PdAu5 (Cmmm) by HSE06 → density of states within about 0.2 eV of the Fermi level 0.248 states/eV per atom
Ta4Cr (R-3m), on the lattice of V4Cr by LDA → density of states within about 0.2 eV of the Fermi level 0.793 states/eV per atom
hexagonal Zn3Sc (#194) by HSE06 → density of states within about 0.2 eV of the Fermi level 0.347 states/eV per atom
tetragonal Al4Ga2ZnY (#123) by PBEsol → density of states within about 0.2 eV of the Fermi level 0.458 states/eV per atom, elastic constant C11 106.9 GPa, elastic constant C12 63.74 GPa, elastic constant C13 65.44 GPa, elastic constant C33 93.41 GPa, elastic constant C44 -2.63 GPa
tetragonal In5Ag (#123) by HSE06 → density of states within about 0.2 eV of the Fermi level 0.396 states/eV per atom
cubic GaSc3N (#221) by MS0 → density of states within about 0.2 eV of the Fermi level 0.451 states/eV per atom
1T-PdTe2, -1.5% uniaxial strain along [0001] by AM05 → density of states within about 0.2 eV of the Fermi level 0.497 states/eV per atom, mean Fermi velocity 6.771 10⁵ m/s, energy relative to the unstrained cell 1.159 meV/atom, uniaxial stress, positive in tension -0.925 GPa
hexagonal WC, +6.75% shear strain between [0001] and [11-20] by vdW-DF3-opt2 → density of states within about 0.2 eV of the Fermi level 0.162 states/eV per atom, mean Fermi velocity 5.218 10⁵ m/s, energy relative to the unstrained cell 45.60 meV/atom, shear stress 20.44 GPa
tetragonal Ti2Ge (#140) by r2SCAN+SOC → density of states within about 0.2 eV of the Fermi level 0.458 states/eV per atom, energy relative to the P-62m structure 59.78 meV/atom
tetragonal AlAg (#99) by HSEsol+SOC → density of states within about 0.2 eV of the Fermi level 0.295 states/eV per atom
hexagonal CuSn (#191) by WC → density of states within about 0.2 eV of the Fermi level 0.403 states/eV per atom
hexagonal GaCdY (#186), at 4 GPa by HSE06 → density of states within about 0.2 eV of the Fermi level 0.113 states/eV per atom
tetragonal NiTaTi2 (#123) by r2SCAN+rVV10 → density of states within about 0.2 eV of the Fermi level 0.804 states/eV per atom, mean Fermi velocity 2.707 10⁵ m/s
rhombohedral Mo2VTi2 (#166) by HISS → density of states within about 0.2 eV of the Fermi level 0.750 states/eV per atom, shear modulus (Hill average) 61.96 GPa, Young's modulus (Hill average) 168.2 GPa, elastic constant C11 280.9 GPa, elastic constant C12 177.7 GPa, elastic constant C13 136.2 GPa
monoclinic GaIrMo4Nb2 (#6) by TPSS → density of states within about 0.2 eV of the Fermi level 1.089 states/eV per atom
tetragonal NiPt2Fe (#123), +1% biaxial strain in the (001) plane by HSE03 → density of states within about 0.2 eV of the Fermi level 0.314 states/eV per atom, spin polarisation near the Fermi level -48.90 %, largest spin moment on one atom 3.751 μB, energy relative to the unstrained cell 2.540 meV/atom, mean in-plane stress, positive in tension 2.930 GPa